First-principles data

compound	symmetry	theory	result
Cs2Se4SrU	P2/m	r²SCAN+rVV10 shifted to the HSE06 gap	RI (long-wavelength limit) 2.10; electronic contribution to the dielectric constant 4.43; RI at 589 nm 2.20; Δn (long-wavelength limit) 0.103; optical birefringence at 589 nm 0.153; optical absorption edge at 1 μm⁻¹ (direct transitions only) 2.96 eV
Ni3O6Te	R3	r²SCAN+U shifted to the HSE06 gap	RI (long-wavelength limit) 2.06; electronic contribution to the dielectric constant 4.22; RI at 589 nm 2.11; Δn (long-wavelength limit) 0.004; optical birefringence at 589 nm 0.001; Abbe number 27
CaMg14O16Zn	P4/mmm	r²SCAN shifted to the HSE06 gap	RI (long-wavelength limit) 1.72; electronic contribution to the dielectric constant 2.97; RI at 589 nm 1.74; Δn (long-wavelength limit) 0.008; optical birefringence at 589 nm 0.008; Abbe number 60
AlCa3FeO12Si3	Ia-3	r²SCAN+U shifted to the HSE06 gap	RI (long-wavelength limit) 1.78; electronic contribution to the dielectric constant 3.16; RI at 589 nm 1.80; Abbe number 41; optical absorption edge at 1 μm⁻¹ (direct transitions only) 4.27 eV; calculated onset energy in excess of the band gap Eg 0.14 eV